| formula | symmetry | system | functional | remark | result |
|---|---|---|---|---|---|
| Sn₂Cu₂PdAg₃ | Amm2 | - | PBEsol | - | volume 16 Å³ per atom |
| GaPtNb | F4̄3m | +2% strain along [001], no Poisson relaxation | HSE06 | - | theoretical smallest direct gap 0.968 eV |
| CuZr₃ | P4/mmm | - | r²SCAN-L | doubtful | mean Fermi velocity 2.587 10⁵ m/s |
| Sc₅N₄ | R3̄m | - | r²SCAN+D3(BJ) | without LO-TO splitting | highest zone-center phonon frequency 616 cm⁻¹ |